Compound & Space group & Case & Theory & Longest S bond length in the first coordination shell [Å] & Average transverse strain [%] \\
\hline
ordered Mo₀.₇₅W₀.₂₅S₂ & Imm2, no. 44 & -0.75% axial strain in the [001] direction & PBE+D3(BJ) & 2.405 & 0.135 \\